Calculated properties

formula  space group  system  functional  remark  result
Ni7B3  P63mc  interstitial Cl  r²SCAN  -  relaxation volume of one Cl interstitial 21.0 Å^3; change in total magnetization of the cell upon insertion of one Cl atom 0.00 μB
Hf3GeN  Cmcm  interstitial Cl  r²SCAN  with one N atom pushed out of its site  relaxation volume of one Cl interstitial 17.9 Å^3
Hg3ZnSe4  I-42m  interstitial Cl  r2SCAN+rVV10  -  relaxation volume of one Cl interstitial 22.8 Å^3; change in total magnetization of the cell upon insertion of one Cl atom 0.00 μB
tetragonal Y4HfN5  I4/m  chlorine interstitial (Cl_i)  r²SCAN  -  relaxation volume of one Cl interstitial 34.1 Å^3; change in total magnetization of the cell upon insertion of one Cl atom 0.00 μB
orthorhombic Sc4HfN5  Immm  chlorine interstitial (Cl_i)  r²SCAN  with one N atom pushed out of its site  relaxation volume of one Cl interstitial 22.0 Å^3
monoclinic Zn3Te2Se  Cc  chlorine interstitial (Cl_i)  r2SCAN+rVV10  -  relaxation volume of one Cl interstitial 28.9 Å^3; change in total magnetization of the cell upon insertion of one Cl atom 1 μB